alpha-CuInSe2 (110), 4.1 Å film by PBE+D3 (remark: doubtful: it includes the strain energy of another functional's geometry) → E_surf 0.5 J/m2
galena (PbS) (Fm-3m), (001) surface, 15.0 Å film by PW91 (remark: doubtful: it includes the strain energy of another functional's geometry) → E_surf 0.2 J/m2
CoFe intermetallic (Pm-3m), (110) surface, 7.8 Å film by revPBE (remark: doubtful: it includes the strain energy of another functional's geometry) → E_surf 2.6 J/m2
ZrCuSi2 (zirconium copper silicide) (P4/nmm), (100) surface, 3.7 Å film by GGA-PBEsol → E_surf 1.9 J/m2
Cu2NCl (100) (C2), 4.7 Å film by GGA-PBEsol → E_surf 0.4 J/m2
KLaTi2O6 (potassium lanthanum titanium oxide) (I-42m), (100) surface, 8.2 Å film by MACE-MPA-0 (machine-learned potential) → E_surf 0.8 J/m2
LaAgCoGe2 (lanthanum silver cobalt germanide) (I-4m2), (100) surface, 8.4 Å film by GGA-PBEsol → E_surf 1.2 J/m2
L11 PtAg (11-20) (R-3m), 6.9 Å film by GGA-PBE (remark: doubtful: it includes the strain energy of another functional's geometry) → E_surf 1.6 J/m2
δ′-Ti2N (I41/amd), (110) surface, 7.3 Å film by PET-MAD-S 1.6 (machine-learned potential) → E_surf 3.1 J/m2
Ti2SO (010) (Imm2), 9.2 Å film by SevenNet-0+D3(BJ) (machine-learned potential) → E_surf 1.9 J/m2
VMnB8 (vanadium manganese boride) (P2/m), (110) surface, 9.8 Å film by GGA-PBE (remark: doubtful) → E_surf 2.1 J/m2
AuIn4 intermetallic (Ccce), (001) surface, 9.6 Å film by PBE+D3(BJ) (remark: doubtful: it includes the strain energy of another functional's geometry) → E_surf 0.9 J/m2
Pt2Mo-type VNi2 (010) (Immm), 3.5 Å film by MEAM (force field) → E_surf 2.5 J/m2
TiTaSi2 (titanium tantalum silicide) (Immm), (010) surface, 4.5 Å film by GGA-PBE → E_surf 1.3 J/m2
fcc Ag (111), 12.0 Å film by GGA-PBEsol (remark: doubtful: it includes the strain energy of another functional's geometry) → E_surf 1.0 J/m2; vs experiment: Ag (Fm-3m): mean surface energy 1.14 J/m² (crystal-vapour)
HfTaSi (hafnium tantalum silicide) (Fmmm), (110) surface, 4.5 Å film by SevenNet-l3i5 (machine-learned potential) → E_surf 2.1 J/m2